Calculated properties

Task: estimate the r²SCAN+rVV10 result for Co(Ni) (12-fold site) in TiNi₅Si in P4/mmm, No. 123 (1 of 20 replaced).
Answer: density of states within about 0.4 eV of the Fermi level 0.212 states/eV per atom